Calculated properties

compound, space group, system, method, volume [Å³ per atom]
tetragonal Hf₄CN₂, I4̄m2, -, DFT (PBEsol), 13.3
orthorhombic Cu₃AsSe₂S₂, Cmm2, superlattice period 1 + 1, DFT (r2SCAN), 19.8